Calculations on a neutral Zr vacancy defect in YZrSb (I4/mmm) (30-atom cell) with HSE06 yield a density of states within about 0.4 eV of the Fermi energy of 0.764 states/eV per atom.
Calculations on a neutral Y vacancy defect in LaYBiTe (R3m) (52-atom cell) with r²SCAN yield a density of states within about 0.4 eV of the Fermi energy of 0.389 states/eV per atom.
With PBEsol, we obtain for a neutral Rh antisite on the Sc site in Sc3RhPd2Ga3 (P-62m) (27-atom cell) a density of states within about 0.4 eV of the Fermi energy of 0.575 states/eV per atom.
With rVV10, we obtain for Ni substituting for Fe (next to 4 Fe and 4 Ge) in Fe3Ge (Fm-3m) (1 in 24) a density of states within about 0.4 eV of the Fermi energy of 0.875 states/eV per atom, a spin polarisation of the electronic states near the Fermi level of -11.15 %, a total spin magnetic moment of the cell of 43.3 μB and a largest local magnetic moment (spin contribution) of 2.530 μB.
With HSE12s, we obtain for Ba3Ta2TiO9 (P-3m1) a density of states within about 0.4 eV of the Fermi energy of 0.212 states/eV per atom.
With r2SCAN+D3(BJ)-ATM, we obtain for a neutral C vacancy defect (site 1 of 2) in V8GaC4 (P-1) (26-atom cell) a density of states within about 0.4 eV of the Fermi energy of 0.713 states/eV per atom.
With HSE06, we obtain for a Ga substitutional on Zn (next to 10 Zn) in MgNiZn11 (P-1) (1 in 22) a density of states within about 0.4 eV of the Fermi energy of 0.256 states/eV per atom.
Calculations on Mn2Fe2Ni3 (Imm2) with PBEsol (remark: doubtful) yield a density of states within about 0.4 eV of the Fermi energy of 1.378 states/eV per atom, a spin polarisation of the electronic states near the Fermi level of -15.00 % and a largest local magnetic moment (spin contribution) of 1.859 μB.
Calculations on a neutral La vacancy defect in MgLaRu (P31m) (27-atom cell) with HSE06 yield a density of states within about 0.4 eV of the Fermi energy of 0.405 states/eV per atom.
Calculations on a neutral Ca vacancy defect in Ca2Au4AgAl3 (P-4m2) (30-atom cell) with r²SCAN yield a density of states within about 0.4 eV of the Fermi energy of 0.396 states/eV per atom.
With BLYP, we obtain for a Li substitutional on Ni (site 3 of 3) in FeNi6 (I4/mmm) (16.7% Li) a density of states within about 0.4 eV of the Fermi energy of 1.137 states/eV per atom, a spin polarisation of the electronic states near the Fermi level of -49.79 %, a total spin magnetic moment of the cell of 5.186 μB and a largest local magnetic moment (spin contribution) of 2.531 μB.
With optPBE-vdW, we obtain for a Ti substitutional on Ta (next to 7 Al, 5 Cu, 1 Ta and 3 W) in Ta3WCu4Al4 (Cm) (1 in 9) a density of states within about 0.4 eV of the Fermi energy of 0.481 states/eV per atom.
Calculations on MgNiSi (Pnma) with r2SCAN+rVV10 yield a density of states within about 0.4 eV of the Fermi energy of 0.352 states/eV per atom.
With r²SCAN, we obtain for a Ga substitutional on Sn in cubic niobium stannide (1 in 8) a density of states within about 0.4 eV of the Fermi energy of 1.112 states/eV per atom.
Calculations on Sr6Mg2N (Fm-3m) with optB88-vdW yield a density of states within about 0.4 eV of the Fermi energy of 0.956 states/eV per atom.
With HSE06, we obtain for Rh3NiAl6 (P3m1) a density of states within about 0.4 eV of the Fermi energy of 0.382 states/eV per atom.
With LAK, we obtain for Nb2CP (P63/mmc) a density of states within about 0.4 eV of the Fermi energy of 0.314 states/eV per atom.
With HSE06, we obtain for MgYAg6 (C2/m) a density of states within about 0.4 eV of the Fermi energy of 0.333 states/eV per atom.
Calculations on an Al substitutional on Si in TaVSi (Pnma) (1 in 8) with HISS yield a density of states within about 0.4 eV of the Fermi energy of 0.262 states/eV per atom.
Calculations on an In substitutional on Sn (6-fold site) in Sn4SbP2 (R-3m) (1 in 16) with PBEsol (remark: doubtful) yield a density of states within about 0.4 eV of the Fermi energy of 0.392 states/eV per atom.
With HSEsol, we obtain for RuRhPt2Al4 (P4mm) a density of states within about 0.4 eV of the Fermi energy of 0.204 states/eV per atom.
With r2SCAN+SOC, we obtain for Au3In4 (I-43d) (remark: doubtful) a density of states within about 0.4 eV of the Fermi energy of 0.285 states/eV per atom.
With LDA, we obtain for a Sc substitutional on Ti in Ti3Sn (Pm-3m) (1 in 24) a density of states within about 0.4 eV of the Fermi energy of 1.515 states/eV per atom.
Calculations on Mo2GaC MAX phase (P63/mmc) with r2SCAN+rVV10 yield a density of states within about 0.4 eV of the Fermi energy of 0.549 states/eV per atom.